DFT results

ZrO₂:Al (Pca2₁, 6.25% cation-site substitution, 1.56% of O sites vacant for charge balance), single-domain (111) epitaxial film at 0% in-plane biaxial strain, single Zr₃₀Al₂O₆₃ SQS, 1 ∥ long axis, 3 ∥ polarization defined relative to the fluorite phase
functional: r2SCAN+rVV10
remark: not checked against measurements
piezoelectric coefficient e31: -1.24 C/m²
piezoelectric coefficient e32: -2.08 C/m²
piezoelectric coefficient e15: -0.15 C/m²
piezoelectric coefficient e24: 1.03 C/m²

(001) rs-MgO/rs-CaO SL, period of 2 + 2 cation planes, relaxed to zero stress
functional: HSE06 on r2SCAN+rVV10 geometries
remark: not checked against measurements
energy relative to 0.5 rock-salt MgO + 0.5 rock-salt CaO: 228.3 meV per formula unit

gaseous GeF4(PMe3), name: tetrafluoro(trimethylphosphine)germanium
functional: ωB97M-V without VV10//ωB97X-D3(BJ)
remark: not checked against measurements
mean electronic polarisability at zero frequency: 13.6 Å³

pristine Cu(111), reaction [C4H9S]* + HfCpCl3 → Cl* + [C4H9S]Hf(C5H5)Cl2 (HfCpCl3 = trichloro(cyclopentadienyl)hafnium) at a full inhibitor layer of butanethiol (bound by BuSH → C4H9S* + ½ H2; 6.1 per nm²), less one molecule per cell,, A = 1.48 nm², P = 10 Pa
functional: transition-state theory on optB88-vdW//r2SCAN+rVV10
remark: not checked against measurements; from a constrained structure, not a true saddle; the top may be a constrained point on the way into the layer; with estimated vibrations
Arrhenius activation energy of the surface reaction starting from the adsorbed state at 250 °C: 2.05 eV
lg(k/s⁻¹) for the reaction starting from the adsorbed state, 250 °C: -7.0
log10 of the reactive sticking coefficient at 250 °C: -18.5

interstitial O in amorphous InGaZnO4 of low density (5.24 g/cm³), charge -1, with O bonded to Zn at 2.03 Å, Ga at 2.08 Å, In at 2.15 Å
functional: DFT (r2SCAN)
remark: a learned potential made the glass
Bader charge on that O atom: -0.97 e

the reaction CH2CNCH* → CHCNCH* + H* on Ir(111)
functional: r2SCAN+rVV10//rev-vdW-DF2
remark: the same calculation in rev-vdW-DF2 missed its lab check
intrinsic activation energy of the surface step, from the adsorbed reactant: 0.30 eV

the gas-phase dissociative ionization e⁻ + InFCl2 → InFCl⁺ + Cl + 2 e⁻
functional: CCSD(T)//ωB97X-D3(BJ)
remark: not checked against measurements
0 K thermochemical threshold energy: 12.17 eV

alpha-quartz SiO2 [P3221], C on O's site next to interstitial K, charge 0, C1 symmetry
functional: PBEsol at r2SCAN's lattice
⟨d(C–Si)⟩ over 3 Si neighbors of the defect C: 1.833 Å

Ga-doped 4H-SiC (P6₃mc, 0.781% of Si sites substituted, 3.8×10²⁰ cm⁻³), neutral dopant in a periodic supercell, hexagonal site with 4 C neighbors, undoped r2SCAN lattice parameters, 3m site symmetry, without SOC
functional: TASK on r2SCAN geometries
remark: the same calculation in HSE06 missed its lab check; another form is close in energy, and other methods may prefer it
Drude optical mass parallel to c for the rigid valence bands of the undoped host with the same number of holes: 1.13 m₀
optical mass m*_opt normal to c (undoped host, rigid bands, same hole concentration): 1.14 m₀

SiC [F-43m], Ti_Si at the (110) APB, with an in-plane translation away from the ideal structure, q = 0
functional: PBEsol on r2SCAN geometries
remark: not checked against measurements; the reference site may not be converged
E_seg at the site nearest the fault plane, negative for binding: 0.332 eV
ΔE_seg (most favorable site near the fault, negative = segregation favored): -0.368 eV

InAl7N8 [Cm], Be on In's site, an ordered alloy
functional: DFT (r2SCAN)
QTAIM charge of the Be atom with the defect in the -1 charge state: 1.73 e

an O vacancy with added NH near the interface of amorphous HfO2 on amorphous In2O3, 1.3 Å into the amorphous In2O3 from interface 1
functional: hybrid DFT (HSE06)
remark: one site in one model
M_tot (spin) for charge state +1: 1 μB
maximum Hirshfeld spin moment on a single atom (N), charge state +1: 0.69 μB

the gas-phase dissociative electron attachment e⁻ + InH(NMe2) → In(NMe2) + H⁻
functional: CCSD(T)//ωB97X-D3(BJ)
remark: not checked against measurements
0 K thermochemical threshold energy: 0.31 eV

reaction Ru(cymene)(chd)* → Ru(cyclo[C(C(CH3)2)CHCHC(CH3)CHCH])(chd)* + H* on Ru(0001) precovered with 3.8 NH per nm², 1.59 nm² cell, chd: 1,3-cyclohexadiene, cymene: p-cymene
functional: rev-vdW-DF2
remark: this method missed its lab check on clean surfaces' barriers; the barrier may be too high, as the path starts above the reactants' lowest state
intrinsic activation energy of the surface step, from the adsorbed reactant: 0.55 eV

gaseous [CoBr2]2
functional: PBE0-D3(BJ)
remark: a ground state's spin is unsure
energy of the septet relative to the singlet: 3.6 kJ/mol

gaseous InH3(PH3), name: trihydrido(phosphine)indium
functional: ωB97X-D3(BJ)
Hirshfeld partial charge on indium: 0.25 e
stockholder (Hirshfeld) charge on each H atom attached solely to the central In: -0.16 e
Hirshfeld charge on PH3: 0.24 e